Computed values

We ran DFT-PBEsol on rhombohedral SrBaSeTe (No. 160) (remark: without LO-TO splitting) and found that its highest-frequency Γ mode without LO–TO splitting is 141 1/cm.
When NaAg2BiCl6 (R3) is calculated with GW (G0W0 from r²SCAN), the computed E$_g$ is 4.81 eV.